{"formula": "calcium rhenium fluoride CaReF6", "sg": "#148", "case": "biaxially strained by +2% in the (11-20) plane", "xc": "PBEsol", "highest spin magnetic moment among all atomic sites [Bohr magnetons]": 1.704, "total energy per atom referenced to zero strain [meV atom⁻¹]": 2.444, "⟨σ_∥⟩ (tension positive) [GPa]": 1.300}
{"formula": "calcium vanadium oxide CaV2O5", "sg": "#59", "xc": "PBEsol+U", "highest spin magnetic moment among all atomic sites [Bohr magnetons]": 1.028}
{"formula": "barium copper nickel oxide Ba2CuNiO4", "sg": "#12", "case": "biaxially strained by -3% in the (001) plane", "xc": "PBEsol+SOC", "highest spin magnetic moment among all atomic sites [Bohr magnetons]": 0.462, "maximum absolute local orbital moment [Bohr magnetons]": 0.017}
{"formula": "VInAsF6", "sg": "#143", "case": "lattice fixed to that of VInSbF6", "xc": "r²SCAN", "highest spin magnetic moment among all atomic sites [Bohr magnetons]": 2.343}